Calculated properties

## orthorhombic Sr3Ag4Sb4 [Immm]
r2SCAN+rVV10 results
remark: metallic, and in good metals electrons carry most of the heat
B/G: 1.81
longitudinal elastic wave velocity (vl): 3.80 km s⁻¹
sound velocity vT (shear mode): 2.14 km s⁻¹
average elastic wave velocity vm: 2.38 km s⁻¹
θ_Debye: 240 K
minimum lattice contribution to the thermal conductivity: 0.51 W m⁻¹ K⁻¹